DFT results

Compound; Symmetry; System; Theory; Result; measured
Ca(VO)2(PO4)2; Fdd2; -; r2SCAN+U; E_f -2.73 eV per atom; -
Al2O3; C2/m, #12; -; r2SCAN+U; E_f -3.34 eV per atom; Al2O3 (phase not stated): formation enthalpy -1676 kJ/mol (298.15 K)
Ca2La3Ge5; P21/c, #14; -; r2SCAN; V/N 26.6 Å^3/atom; -
BiVO4; C2221, #20; -; r2SCAN; E_f -2.08 eV per atom; -
Ba3YInSb4; P63mc, #186; -; r2SCAN; E_f -0.96 eV per atom; -
Bi6FeNb3O18; P1, #1; -; HSE06; E_f -1.83 eV per atom; -
Zr2Mn2Rh6Ga3Sn; R3m; -; r2SCAN; net spin moment 0.01 μB/atom; -
MnCoRu4Sn2; P4/mmm, #123; -; r2SCAN; "maximum local moment m_max 3.71 Bohr magnetons; magnetization 0.78 T; abs((N_↑ − N_↓)/(N_↑ + N_↓)) at E_F 37 %; FM stabilisation energy against the most favourable competing order 15 meV per magnetic atom"; -
Mg2Fe2Se5; C2/m, #12; -; r2SCAN+rVV10; "calculated density 4.42 g/cm3; energy relative to competing phases 310 meV atom⁻¹; cohesion energy 3.55 eV per atom; DOS at the Fermi level 0.26 per eV per atom"; -
Lu4FeCo3C4; P42/mmc; -; r2SCAN; V/N 14.4 Å^3/atom; -
Na14(Se3)(PO4)4; P1, #1; -; r2SCAN; net spin moment 0.00 μB/atom; -
Fe4CoB3; I4/mcm, #140; double counting: fixed, bands: r2scan, kelvin: 600; r2SCAN+DMFT at 600 K with a fixed double counting, paramagnetic; "DMFT bandgap E_g in the PM phase 0.0 eV; largest long-time local moment (z component, paramagnetic DMFT) 0.56 Bohr magnetons; largest DMFT instantaneous local moment m_inst along the spin quantisation axis 1.82 Bohr magnetons"; -
CuAl2Sn2P5; I4/mmm, #139; -; r2SCAN+rVV10; "calculated density 4.75 g/cm3; energy relative to competing phases 300 meV atom⁻¹; cohesion energy 3.69 eV per atom; DOS at the Fermi level 0.33 per eV per atom"; -
Mn3Ni14Be8Si3; P4/nmm, #129; -; r2SCAN; "maximum local moment m_max 3.69 Bohr magnetons; magnetization 0.00 T; abs((N_↑ − N_↓)/(N_↑ + N_↓)) at E_F 0.00 %; FM stabilisation energy against the most favourable competing order -80 meV per magnetic atom"; -
MgSn2Sb2; Cmc21, #36; -; r2SCAN+rVV10; net spin moment 0.00 μB/atom; -
Sc2Te3; R-3, #148; -; r2SCAN+rVV10; E_f -1.44 eV per atom; -